formula	symmetry	method	real part of the dielectric constant at a wavelength of 633 nm	ε2 at 633 nm
tetragonal Ti2Au2In	#127	r2SCAN	1.1	26